First-principles data

A Ga atom (bonded to 5 O; 3.44 Å from the defect) at an O vacancy (charge +2; the missing O was bonded to 1 In, 1 Ga and 2 Zn; nearest metals Zn at 2.0 Å, Ga at 2.1 Å, Zn at 2.1 Å, In at 2.9 Å and Zn at 3.1 Å) in low-density non-crystalline InGaZnO4 (mass density 4.75 g/cm³) was studied in HSE06 on r2SCAN geometries (remark: such values missed their lab check; a learned potential made the glass), where its ⁷¹Ga quadrupole coupling constant (C_Q) equals 18.4 MHz.